First-principles data

Within r²SCAN+rVV10, the (331) surface plane of zinc-blende GaN (remark: may be polar) is found to have a surface energy γ of 2.88 J m-2.

Within r2SCAN, the (10-1) surface plane of monoclinic CaC2-III is found to have a surface energy γ of 0.53 J m-2.

The (10-12) surface plane of Sb3Te2 (P-3m1, no. 164) was studied in r2SCAN (remark: perhaps lowered by a distortion), where its surface energy γ equals 0.31 J m-2.

Within r2SCAN, the (100) surface plane of Cs2PbO3 (Cmcm, no. 63) is found to have a surface energy γ of 0.33 J m-2.

The (010) surface plane of Cd2ZnSe3 (Cc, no. 9) was studied in r²SCAN+rVV10, where its surface energy γ equals 0.50 J m-2.

The (151) surface plane of LaGeBi (Cmcm, no. 63) was studied in r²SCAN+rVV10, where its surface energy γ equals 0.91 J m-2.

Within r2SCAN, the (100) surface plane of NaVO2(SeO4)·H2O (P21/c, no. 14) is found to have a surface energy γ of 0.23 J m-2.

The (101) surface of Ag2HgGeSe4 (I-4) was studied in r2SCAN, where its surface energy γ equals 0.24 J m-2.